[LDA] β-molybdenum digermanide (I4/mmm), Au_Ge, site fraction 1/18: DOS near EF (about ±0.4 eV) = 0.393 states/eV per atom
[r²SCAN] AgZn2GaSe4 (Fmm2): V/N = 23.8 A^3/atom
[LDA] Zr6CO2, (10-10)-oriented film, around 15 Å in thickness, indices relative to the ordered structure's axes: electron work function = 3.34 eV
[r²SCAN] PdAg2GaF6 (P-1), (110) surface, 9.7 Å film (remark: doubtful: the cells may differ in a second way, such as a distortion that only some of them made, so their differences needn't come from the stated change): electron work function = 6.07 eV
[PBEsol] Ag4Sn (I4/m): enthalpy of formation = -0.03 eV/atom
[optB86b-vdW+SOC] Y3Fe2B2N3 (I4/mmm): DOS near EF (about ±0.2 eV) = 0.256 states/eV per atom, maximum local spin moment = 1.366 μB, largest absolute orbital contribution to an atom's magnetic moment = 0.050 μB
[r2SCAN+SOC] YRhAu2 (P4/mmm), neutral Ar_i, simulation box of 32 atoms: DOS near EF (about ±0.4 eV) = 0.361 states/eV per atom
[GAM] Ta2NbW3C6 (Cm), neutral Ta vacancy (site 2 of 2), 24-atom cell: DOS near EF (about ±0.4 eV) = 0.470 states/eV per atom
[SOGGA11] Ta2GaC MAX phase, Ni_Ga, site fraction 1/8: DOS near EF (about ±0.4 eV) = 0.389 states/eV per atom
[HSE06] Cs4CuAgAs2 (C2/m): Debye temperature from elastic constants = 105.0 K
[r2SCAN50] FrAgS (Cmcm), neutral V_Fr, simulation box of 24 atoms: theoretical highest occupied to lowest unoccupied eigenvalue gap = 0.000 eV
[PBEsol] Fe3Ir (R-3m): incompressibility = 225 GPa
[PBEsol] CaMg2Cu2 (100) (I4/mmm), slab thickness = 8.3 Å (remark: doubtful): DOS near EF (about ±0.2 eV) = 0.534 states/eV per atom
[r²SCAN] SrCuIn3 (I4mm), La_Sr, site fraction 1/5: average distance from the dopant site to its 16 nearest neighbors = 3.597 angstrom, change in average atomic volume = -0.902 %
[PET-MAD-S 1.6 (machine-learned potential)] Zn5TeS2Se2 (P1): enthalpy of formation = -0.85 eV/atom
[PET-MAD-S 1.6 (machine-learned potential)] Y2ScRh3 (P4/mmm): enthalpy of formation = -0.95 eV/atom
[vdW-DF-cx] CoPtPdNi (100) (I-4m2), slab thickness = 5.6 Å: electron work function = 5.00 eV
[r²SCAN] LaAg5F8 (I-4m2), Cu_Ag (site 2 of 2), site fraction 1/10: theoretical maximum gap around the Fermi energy = 0.793 eV, theoretical highest occupied to lowest unoccupied eigenvalue gap = 0.793 eV
[PBEsol] Zr2Cu2GeSiP2 (P-4m2), neutral Zr_i, 32-atom host supercell, chemical potentials taken from the elemental phases: E_form = 5.04 eV
[MACE-MPA-0 (machine-learned potential)] CaAu2GaAl (P4/nmm): V/N = 20.7 A^3/atom
[BEEF-vdW] Zr5TiZn6 (Cmmm): DOS near EF (about ±0.4 eV) = 0.589 states/eV per atom
[r²SCAN] CdZn4Se2Te3 (Cm): lattice constant a = 22.08 angstrom, unit-cell edge length b = 4.263 angstrom, lattice parameter c = 6.035 angstrom, lattice parameter β (conventional cell) = 105.6 °
[mBEEF] Ba2IrO6 (110) (Fm-3m), slab thickness = 11.4 Å (remark: doubtful: it includes the strain energy of another functional's geometry): surface energy per unit area = 0.42 J m-2
[PBEsol] BaSr3Au2O (Immm) (remark: doubtful: the cell and its end members may not have kept one structure): enthalpy of mixing ΔH_mix from the I4/mmm end members Ba4Au2O and Sr4Au2O = 37.11 meV per atom